reaction of adsorbed Rh(CH2CHCH2) with adsorbed H to give adsorbed Rh and adsorbed CH3CHCH2 on the (111) surface of rhodium
functional: optB88-vdW//rev-vdW-DF2
remark: this method puts whole depositions too far uphill
reaction energy with each species adsorbed separately: 0.48 eV

amorphous In-Zn mixed oxide with a molar In-to-Zn ratio of 5:1, O atom (neighbours Zn at 2.00 Å (which has 4 O), In at 2.06 Å (4 O), In at 2.18 Å (6 O), In at 2.33 Å (6 O); 3.22 Å from the defect) at an O vacancy (charge 0; the missing O was bonded to 3 In and 1 Zn; nearest metals In at 1.8 Å, Zn at 2.4 Å, In at 2.6 Å, In at 2.7 Å and In at 3.0 Å)
functional: r²SCAN ΔSCF
remark: not checked against measurements; a learned potential made the glass; it may ionize in a larger cell
O 1s core-level binding energy shift relative to the O average in the defect-free film: 0.51 eV

Si-Ge bond-breaking step in wet etching of SiGe (modeled by the Si(GeH3)3-GeH3 cluster) by liquid water, direct pathway with no adduct intermediate, in pure water, 3 extra water molecules treated explicitly
functional: LC-ωPBE-D3(BJ)/SMD//B3LYP-D4
remark: this method missed its lab check; the change with temperature is unreliable; rough, as its top isn't a saddle; ωB97M-V's barriers for Ge and SiGe are far above those from measured etch rates
per-bond log10 TST rate (rate in s⁻¹) in water alone at T = 80 °C: -11.3
per-bond log10 TST rate (rate in s⁻¹) in water alone at T = 160 °C: -8.2

a shorted capacitor of tetragonal (P4mm) KNbO3 (001) between VN(001) electrodes, 17 cation planes thick, ending in NbO2, rock-salt VN strained to fit the film, abrupt single-domain model, planes counted from the interface that the polarization points away from
functional: r²SCAN+rVV10
remark: not checked against measurements
local cation–anion polar displacement normal to the interface at cation plane 13: 0.12 angstrom
local cation–anion polar displacement normal to the interface at cation plane 14: 0.06 angstrom
local cation–anion polar displacement normal to the interface at cation plane 15: 0.09 angstrom
local cation–anion polar displacement normal to the interface at cation plane 16: 0.03 angstrom
local cation–anion polar displacement normal to the interface at cation plane 17: 0.03 angstrom

wurtzite AlN co-doped with Mg (4.17% of cation sites) and Hf (4.17% of cation sites), unstressed, disorder represented by a single Al44Mg2Hf2N48 quasirandom cell
functional: r²SCAN+rVV10
ε11^S (static, ⊥ c): 8.00
static dielectric constant along c at fixed strain: 9.76

PSG with a 1:8 P:Si atomic ratio (modeled as Si32P4O74), reaction P-O + HF → P-F + H-O of one molecule with one P-O bond, at one P–O–P linkage of 132°, 1.59 Å breaking bond selected for a low-energy final state, target P bonded to 4 O, leaving O to 2 P
functional: rev-vdW-DF2 on r²SCAN+rVV10 geometries
remark: barely checked against measurements; the glass is a bond-switching model; other bonds change too; probably about 0.2 eV too low, to judge by coupled cluster on molecules; the highest of 2 saddles; the H passes by way of another atom; a higher saddle may lie on the way
transition state energy ETS (referenced to the free gas and pristine glass): 1.00 eV
barrier height from the molecule's lowest-energy configuration adjacent to the bond: 1.65 eV

polar o-phase (Pca21) Hf0.5Zr0.5O2 (001) film with 8 layers of metal ions and vacuum on both sides, polar axis along c, alternating Hf/Zr layers, substitution of 2 F for one O, 2 per face per 26 Å² cell, face polarity labels taken from the as-cut slab
functional: r²SCAN on r²SCAN+rVV10 geometries
remark: not checked against measurements
relative energy of the parent bulk polymorph, referenced to bulk monoclinic P21/c: 55.3 meV per cation

adsorbed SiH3 on Si-terminated Mo5Si3(110)
functional: r²SCAN+rVV10//rev-vdW-DF2
remark: the same calculation in rev-vdW-DF2 missed its lab check
formation energy relative to SiH4(g) and H2(g): -1.38 eV

wurtzite AlN containing 8.33 at.% boron relative to total cations, ε = +2% (biaxial), (0001) film, Al44B4N48 SQS supercell, collective wurtzite-to-wurtzite inversion via the layered-hexagonal geometry
functional: r²SCAN
remark: not checked against measurements
energy barrier for polarization reversal: 289.7 meV per formula unit
E_reversed − E_initial (dopants fixed in place): 0.0 meV per formula unit

amorphous HfO2 with 6.7 OH per nm², after adsorbing 1.7 HF per nm², 1.20 nm² cell
functional: r²SCAN+rVV10
remark: a rebuilt layer, which a real surface needn't reach; one patch of a glass that a learned potential made
avg. Bader partial charge prior to modification, surface Hf binding 1 added F: 2.71 e
mean Bader charge of surface Hf bonded to 1 added F, after modification: 2.76 e
average backbond length to O before the modification for surface Hf bound to 1 of the added F (intact backbonds only): 2.107 angstrom
post-modification average Hf–O back-bond distance (unbroken bonds) at surface Hf sites with 1 added F: 2.163 angstrom

shorted SrRuO3(001)/PbTiO3(001)/SrRuO3(001) MFM stack (tetragonal P4mm ferroelectric, SrO electrode termination), 17 cation layers, TiO2-terminated, cubic perovskite SrRuO3 strained to match the film, abrupt interfaces, single domain
functional: PBEsol on r²SCAN+rVV10 geometries
remark: the same calculation in HSE06 missed its lab check; sensitive to spin; carriers spilled into the film in r2SCAN+rVV10, so barriers and fields reflect a pinned band edge, not the interface
electron Schottky barrier height with polarization pointing away from the interface: 1.13 eV
electron Schottky barrier height with polarization pointing toward the interface: -0.15 eV
EF − EV at the interface that the polarisation points away from: 0.45 eV
hole barrier height for polarization directed toward the interface: 1.73 eV

pseudomorphic Rh on Ag(110)
functional: r²SCAN+rVV10
epitaxial strain vs. relaxed fcc (110) of the film material (tension > 0): 7.6 %

Hf0.5Zr0.5O2:Al,Ga (antipolar Pbca, Al = 3.12% of cations, Ga = 3.12% of cations, compensating V_O = 1.56% of O sites), unstressed, disorder represented by a single Hf15Zr15AlGaO63 quasirandom cell
functional: r²SCAN+rVV10
effective coordination number (ECN) of Ga: 5.0
average bond distance of Ga to its bonded neighbors: 1.999 angstrom
effective coordination number (ECN) of O: 3.4
average bond distance of O to its bonded neighbors: 2.121 angstrom

Mo(111)-mediated cleavage of adsorbed cyclo[CH(O)CHCHCHCH] into surface-bound C5H5 and O fragments
functional: rev-vdW-DF2
remark: not checked against measurements
reaction energy with each species adsorbed separately: -1.40 eV

zinc-blende InP in F-43m, Ge on In's site, charge +1, no free-carrier scattering, 1e20 defects/cm³
functional: PBEsol (partly with r²SCAN force constants) + T-matrix and Boltzmann transport
remark: the same calculation in r2SCAN missed its lab check on dopants that give free carriers; the defect's scattering is probably a little low
average phonon-defect scattering rate at 0.5 THz: 0.020 ns⁻¹
average phonon-defect scattering rate at 1 THz: 0.54 ns⁻¹
average phonon-defect scattering rate at 1.5 THz: 7.7 ns⁻¹
average phonon-defect scattering rate at 2 THz: 38 ns⁻¹
average phonon-defect scattering rate at 3 THz: 38 ns⁻¹

4H-SiC, vanadium incorporated on the Si sublattice, 4H, Si(k) site, q = +1, free-carrier scattering neglected, directionally averaged
functional: HSE06 (partly with r²SCAN force constants) + T-matrix and Boltzmann transport
remark: the same calculation in r2SCAN missed its lab check on dopants that give free carriers; the defect's scattering is probably a little low; from a small supercell, whose images affect the defect strongly
defect density required to reduce the lattice thermal conductivity by 10% at room temperature: 8.5e+18 cm^-3
defect density required to reduce the lattice thermal conductivity by 50% at room temperature: 1.5e+20 cm^-3

trigonal YOF, interstitial H atom
functional: r²SCAN with HSE06 band edges
remark: a lower state may be missing
maximum stable charge state, q_max: 1 e
lower limit of the stable charge states: -1 e

β-Si3N4(0001) with 6.0 NH2 and 6.0 NH per nm², reaction N-SiH(NMe2)2* + NH3 → N-SiH(NH2)(NMe2)* + HNMe2 (co-reactant's ligand exchange; following N-H* + SiH(NMe2)3 → N-SiH(NMe2)2* + HNMe2; the grafted Si is bonded to one NH of the surface), 1.50 nm² cell
functional: transition-state theory on ωB97M-V//r²SCAN+rVV10
remark: r2SCAN+rVV10 missed its lab check on barriers
lg(r/s⁻¹) per free surface site, gas → TS, 1 Torr, 100 °C: -17.8
lg(r/s⁻¹) per free surface site, gas → TS, 1 Torr, 200 °C: -13.8
lg(r/s⁻¹) per free surface site, gas → TS, 1 Torr, 300 °C: -11.1
lg(r/s⁻¹) per free surface site, gas → TS, 1 Torr, 400 °C: -9.2
log10 k_ads→TS (k in s⁻¹) at 100 °C: -12.2
log10 k_ads→TS (k in s⁻¹) at 200 °C: -7.3

hydroxylated α-cristobalite SiO2(101) with 4.9 single silanols per nm², reaction O-WF5* + BEt3 → O-WEtF4* + BEt2F (ligand swap with a co-reactant; following O-H* + WF6 → O-WF5* + HF; the grafted W is bonded to one O of the surface), 1.63 nm² slab cell
functional: r²SCAN+rVV10
remark: not checked against measurements
activation barrier relative to the adsorbed state: 1.25 eV
transition-state energy relative to the separated reactants: 0.66 eV
activation energy of the reverse reaction starting from the adsorbed products: 1.01 eV
energetic span of the reaction path, desorption included (largest rise from any state to a later one): 1.25 eV

W at the Σ9 symmetric tilt grain boundary with [1-10] tilt axis and (221) habit plane in fcc Cu, solute coverage of one atom per 0.77 nm²
functional: RPBE
remark: the same calculation in r2SCAN missed its lab check
segregation energy at the preferred site with respect to the substitutional position in bulk Cu (negative = exothermic): -0.14 eV

BN in F-43m, cubic, Mn incorporated on the B sublattice, ground-state structure at each charge state q
functional: HSE06
remark: not checked against measurements
formation enthalpy change ΔHf of the defect (q = -1, EF = E_VBM) at -1.5% hydrostatic volumetric strain: 448 meV
formation enthalpy change ΔHf of the defect (q = -1, EF = E_VBM) at +1.5% hydrostatic volumetric strain: -439 meV
E_f(ε) − E_f(0) for charge state q = -1 with EF at the VBM, biaxial strain ε = -2% in the (001) plane, most favorable orientation: 811 meV
E_f(ε) − E_f(0) for charge state q = -1 with EF at the VBM, biaxial strain ε = +2% in the (001) plane, most favorable orientation: -1107 meV
change in defect formation energy at -1% strain under uniaxial stress along [110] for charge state -1, most favorable orientation, Fermi level at the VBM: 176 meV
change in defect formation energy at +1% strain under uniaxial stress along [110] for charge state -1, most favorable orientation, Fermi level at the VBM: -283 meV

gaseous V(acac)2O, from the crystal with space group P-1, 2 formula units per primitive cell
functional: rev-vdW-DF2
dipole moment: 3.39 D
minimum harmonic wave number: 27 cm^-1
⟨V–O⟩: 1.909 angstrom

single F-for-O substitution in amorphous-phase Ga2O3, O site with O–Ga bonds of 1.79, 1.86 and 1.98 Å before defect formation, εF at the CBM, μ = ½E(F2) and ½E(O2)
functional: HSE06 (relaxed in HSE06)
remark: a learned potential made the glass; not checked against measurements; one site in one model
charged-state formation energy (q = +1): 0.42 eV

zinc telluride ZnTe in F-43m, cubic, 30° Shockley partial dislocation, Burgers vector 1/6⟨112⟩, line along ⟨110⟩, glide plane (111), core structure: glide set, unreconstructed, dipole array with cores 20 Å apart
functional: HSE06 on r²SCAN geometries
remark: the same calculation in r2SCAN missed its lab check
mean dislocation core energy difference from the lowest r2SCAN structure, averaged over Te and Zn cores: 0.003 eV/Å